Computed values

Q: What does HSE06 give for a (100)-oriented surface of Zr2WSi2 (P4/mbm) (10.0 Å slab)?
A: The density of states N(E) averaged over approximately EF ± 0.2 eV is 0.641 states/eV per atom.

Q: What does PBEsol give for Cr3Co (Cmcm) (remark: doubtful)?
A: The density of states N(E) averaged over approximately EF ± 0.2 eV is 0.782 states/eV per atom, the spin polarization around the Fermi energy is 51.28 %, the Hill shear modulus is 122.8 GPa, the VRH Young's modulus is 315.7 GPa, the largest local spin magnetic moment μ_spin is 1.172 Bohr magnetons and the Poisson's ratio from the Hill-averaged bulk and shear moduli is 0.285.

Q: What does r²SCAN+SOC give for a (110)-oriented surface of Ta2WCu (P4/mmm) (9.2 Å slab)?
A: The density of states N(E) averaged over approximately EF ± 0.2 eV is 0.788 states/eV per atom.

Task: estimate the HSEsol result for IrSn2 (Fm-3m).
Answer: density of states N(E) averaged over approximately EF ± 0.2 eV 0.353 states/eV per atom and mean magnitude of the group velocity on the Fermi surface 9.194 10⁵ m/s

Task: estimate the r²SCAN+rVV10 result for a (100)-oriented surface of BaNi3P2 (C2/m) (13.2 Å slab).
Answer: density of states N(E) averaged over approximately EF ± 0.2 eV 0.679 states/eV per atom

Q: What does MGGAC give for the (100) surface of SrNiSi3 (I4mm) (6.2 Å film) (remark: doubtful)?
A: The density of states N(E) averaged over approximately EF ± 0.2 eV is 0.491 states/eV per atom.

Task: estimate the r2SCAN result for Ra2YMoO6 (Fm-3m).
Answer: density of states N(E) averaged over approximately EF ± 0.2 eV 0.395 states/eV per atom

Q: What does MS-B86bl give for a (010)-oriented surface of plutonium (Pu) (Fddd) (6.9 Å slab)?
A: The density of states N(E) averaged over approximately EF ± 0.2 eV is 3.054 states/eV per atom.

Q: What does LDA give for a sheet of HfPtSe3Te (C2/m) (1 layer)?
A: The density of states N(E) averaged over approximately EF ± 0.2 eV is 0.259 states/eV per atom.

Task: estimate the PBEsol result for a (11-20)-oriented surface of IrCo (P-6m2) (4.0 Å slab).
Answer: density of states N(E) averaged over approximately EF ± 0.2 eV 1.536 states/eV per atom, spin polarization around the Fermi energy -40.29 % and largest local spin magnetic moment μ_spin 1.818 Bohr magnetons

Q: What does SOGGA give for a (001)-oriented surface of Pd4Ag5 (I4/mmm) (4.0 Å slab) (remark: doubtful)?
A: The density of states N(E) averaged over approximately EF ± 0.2 eV is 0.666 states/eV per atom.

Task: estimate the HSE06 result for a (110)-oriented surface of Zr5Fe4Rh (P4/mmm) (6.7 Å slab).
Answer: density of states N(E) averaged over approximately EF ± 0.2 eV 0.515 states/eV per atom, spin polarization around the Fermi energy -9.99 % and largest local spin magnetic moment μ_spin 2.918 Bohr magnetons

Q: What does PBEsol give for the (10-11) surface of Ag6Cu (R-3) (14.2 Å film)?
A: The density of states N(E) averaged over approximately EF ± 0.2 eV is 0.289 states/eV per atom.

Q: What does r2SCAN give for a (100)-oriented surface of Ta4Co5 (I4/mmm) (8.0 Å slab)?
A: The density of states N(E) averaged over approximately EF ± 0.2 eV is 0.923 states/eV per atom.

Q: What does PBEsol give for H2V2O5 (C2/m)?
A: The density of states N(E) averaged over approximately EF ± 0.2 eV is 0.290 states/eV per atom, the spin polarization around the Fermi energy is 92.12 % and the largest local spin magnetic moment μ_spin is 0.794 Bohr magnetons.

Task: estimate the HSE06 result for SrNiAl2 (Cmcm).
Answer: density of states N(E) averaged over approximately EF ± 0.2 eV 0.372 states/eV per atom